Simulation summary

aqueous oxidation of the Si-Si bond of Si(OSiH3)(SiH3)2-SiH3 (a cluster model of silicon under its native oxide) by peracetic acid, 3 further explicit waters, etchant at 1 mol/L, multistep oxidation / ωB97M-V/SMD//B3LYP-D4 (remark: this method missed its lab check; the change with temperature is unreliable) / Gibbs energy barrier at 80 °C (largest rise from the reactants or any minimum reached first): 107.4 kJ/mol / log10 of the Eyring rate per bond in s⁻¹ (80 °C, 1 mol/L of etchant): -3.0